Simulation summary

substitutional H at a site 1.4 Å below the Mo(100) surface, H sits at the side of the vacancy, whose formation is included / rev-vdW-DF2 (remark: metastable, as a structure with a displaced host atom lies over 1 eV lower) / H height above the topmost atoms of the clean surface: 0.83 Å / off-centre displacement of the hydrogen atom: 2.35 Å / shortest H–Mo distance: 1.98 Å / H Bader charge: -0.43 e / maximum atomic displacement d_max in the host: 1.07 Å